[GGA-PBEsol] CdMg2S2Se in R3m: hole mass (harmonic mean over directions) = 0.412 m_e, shear modulus (Hill average) = 16.52 GPa, Young's modulus (Hill average) = 45.05 GPa, elastic constant C11 = 79.65 GPa, elastic constant C12 = 46.56 GPa
[DFT-LDA] CSe2 in P42/mnm, at 0.5 GPa: volume = 26 Å³ per atom
[r2SCAN+rVV10] SrMnCl4 in P2/m: density = 2.938 g/cm³, mean distance to the nearest neighbour = 2.612 Å, lattice constant a = 5.765 Å, lattice constant b = 3.967 Å, lattice constant c = 7.030 Å, β of the conventional cell = 91.92 °
[DFT-LDA] CdGeTeO6 in P312: mean electron effective mass = 0.27 electron masses
[PET-MAD-S 1.6 (machine-learned potential)] In6AlP2Sb5 in R3m: shear modulus (Hill average) = 22.36 GPa, Young's modulus (Hill average) = 58.18 GPa, elastic constant C11 = 79.21 GPa, elastic constant C12 = 32.85 GPa, elastic constant C13 = 30.06 GPa, elastic constant C33 = 95.54 GPa
[HSE06 hybrid DFT] PbHgZnTe3 in I4mm, at 4 GPa: calculated band gap = 0.0 eV
[GGA-PBEsol] TaNi5Al4 in P4/mmm: formation energy = -0.6 eV per atom
[GGA-PBEsol] Mg4CoSTe4 in I-4: volume = 29 Å³ per atom
[r2SCAN meta-GGA] Ca2CdPSb in Cmc21, +0.5% uniaxial strain along [100]: volume = 27 Å³ per atom
[HSE06 hybrid DFT] Au3Sn in Pmmn (remark: without LO-TO splitting): highest zone-center phonon frequency = 133 cm⁻¹
[PET-OMat-S (machine-learned potential)] Pd3In in Fm-3m: lowest optical phonon at the zone centre (negative if imaginary) = 121.3 cm⁻¹
[HSE06 hybrid DFT] CsRbLiSb in P21/m (remark: doubtful): hole mass (harmonic mean over directions) = 1.982 m_e